Simulation summary

r²SCAN+U run on CaVP2O7 (P-1) finished: electron effective mass m* = 0.56 m0
r²SCAN+rVV10 run on C9H13Cl2N3O (P-1) finished: electron effective mass m* = 6.80 m0